Simulation summary

PBEsol run on orthorhombic In2B3P2Sb3 (No. 44), cell parameters taken from In2B3As2Sb3 finished: density of states within about 0.2 eV of the Fermi level = 0.204 states/eV per atom
optB86b-vdW run on cubic palladium silicide (Pd2Si) (No. 225) finished: density of states within about 0.2 eV of the Fermi level = 0.591 states/eV per atom, mean Fermi velocity = 5.581 10⁵ m/s, energy relative to the P-62m structure = 100.2 meV/atom
PBEsol run on Ta2W2CN3 (P3m1) finished: density of states within about 0.2 eV of the Fermi level = 0.255 states/eV per atom, shear modulus (Hill average) = 230.6 GPa, Young's modulus (Hill average) = 575.2 GPa, elastic constant C11 = 679.8 GPa, elastic constant C12 = 203.4 GPa, elastic constant C13 = 210.5 GPa
optB88-vdW run on tetragonal Hf3ZrN4 (No. 123) finished: density of states within about 0.2 eV of the Fermi level = 0.307 states/eV per atom